When FeGa3Sc4(110) [P4/mmm] (d_slab = 9.1 Å) is calculated with HSE, the electronic DOS in a window of about ±0.2 eV centered on the Fermi energy is 0.377 states/eV per atom, the electron spin polarization in an energy window around E_F is 8.94 % and the highest spin moment of any atom is 2.997 μ_B.
We ran GGA-PBEsol on Hf3N5Ti2 [I4/mmm] and found that its electronic DOS in a window of about ±0.2 eV centered on the Fermi energy is 0.388 states/eV per atom.
We ran PBEsol+SOC on MnSn [P6/mmm] and found that its electronic DOS in a window of about ±0.2 eV centered on the Fermi energy is 0.529 states/eV per atom, its highest spin moment of any atom is 2.381 μ_B and its highest atom-resolved orbital moment m_L in absolute value is 0.025 μ_B.
When Hf3P(010) [Cmcm] (d_slab = 5.1 Å) is calculated with HSE, the electronic DOS in a window of about ±0.2 eV centered on the Fermi energy is 0.817 states/eV per atom.
We ran GGA-PBEsol on FeTa2V(110) [P4/mmm] (d_slab = 6.5 Å) and found that its electronic DOS in a window of about ±0.2 eV centered on the Fermi energy is 1.333 states/eV per atom, its electron spin polarization in an energy window around E_F is 11.14 % and its highest spin moment of any atom is 0.953 μ_B.
We ran r²SCAN+SOC on AlPt5Zn2(100) [Pbam] (d_slab = 10.8 Å) and found that its electronic DOS in a window of about ±0.2 eV centered on the Fermi energy is 0.461 states/eV per atom.
When a (100)-oriented slab of InZnZr2 (thickness ≈ 11 Å, indexed as {110} in the underlying tetragonal cell) is calculated with HSE, the electronic DOS in a window of about ±0.2 eV centered on the Fermi energy is 0.741 states/eV per atom.
When AgAuCu2 [Pmmm] is calculated with r²SCAN+SOC, the electronic DOS in a window of about ±0.2 eV centered on the Fermi energy is 0.266 states/eV per atom and the mean carrier speed at the Fermi energy is 10.39 10⁵ m/s.
We ran GGA-PBEsol on a (100)-oriented slab of AlZnZr2 (approximately 11 Å in thickness, {110}-oriented in the parent tetragonal frame, indium in place of the outermost aluminum) and found that its electronic DOS in a window of about ±0.2 eV centered on the Fermi energy is 0.932 states/eV per atom.
We ran r²SCAN on the (100) surface of SrCu2As2 [P4/nmm] (4.2 Å film) and found that its electronic DOS in a window of about ±0.2 eV centered on the Fermi energy is 0.400 states/eV per atom.
When AgMgSr(001) [Pnma] (d_slab = 8.8 Å) is calculated with HSEsol (remark: doubtful), the electronic DOS in a window of about ±0.2 eV centered on the Fermi energy is 0.424 states/eV per atom.
We ran MS0 on Ge2In3RuY3 [P-62m] and found that its electronic DOS in a window of about ±0.2 eV centered on the Fermi energy is 0.318 states/eV per atom.